Computed values

[HSE06-D3(BJ) on r²SCAN+rVV10 geometries] heterobilayer of antiparallel GaSe-type AlSe stacked on SnS2 in the AbC BaaB configuration, stacking order: bottom → top, anions: uppercase, in-plane lattices: strained to match (remark: not checked against measurements; sensitive to the layer spacing, which this method didn't relax): energy relative to AbC AccA stacking = 6.20 meV per unit cell
[r²SCAN+rVV10] bilayer of GaSe-type GaInS2 (S-Ga-In-S from the bottom) on HfSe2 in AbC BaaB stacking, stacking order: bottom → top, anions: uppercase, in-plane lattices: strained to match (remark: not checked against measurements): energy relative to AbC AccA stacking = 10.21 meV per unit cell, perpendicular distance between facing atomic planes of neighbouring layers = 3.195 Å, ΔV (top vacuum − bottom vacuum) = -424.0 mV, interlayer shear mode (SM) frequency for rigid layers = 12.1 cm-1, interlayer breathing frequency ωLB in the rigid-layer model = 26.3 cm-1, Δne transferred from the lower to the upper layer = 1.37 ×10¹² cm⁻²
[optB86b-vdW] a bilayer of GaSe-type Ga2SeTe (Se-Ga-Ga-Te from the bottom) on SnSe2 in AbC CbbC stacking, sites lettered from the bottom, anions in capitals, strained to a common lattice (remark: not checked against measurements; rough, as the gap is nearly or fully closed; sensitive to the choice of valence shells): energy relative to AbC AccA stacking = 84.85 meV per unit cell, perpendicular distance between facing atomic planes of neighbouring layers = 3.810 Å
[r²SCAN+rVV10] antiparallel bilayer of GaSe-type AlSe on ZrS2 with its upper layer shifted 5/6 of the cell's long diagonal from AbC CbbC stacking, sites lettered bottom to top, anions in capitals, strained to a common lattice, AbC AccA at 1/3 (remark: not checked against measurements): energy relative to AbC AccA stacking = 43.43 meV per unit cell, perpendicular distance between facing atomic planes of neighbouring layers = 3.524 Å, ΔV (top vacuum − bottom vacuum) = 116.7 mV